Task: estimate the PBE+D3(BJ) result for cubic antiperovskite Sr3SnO.
Answer: V/N 26.8 Å³/atom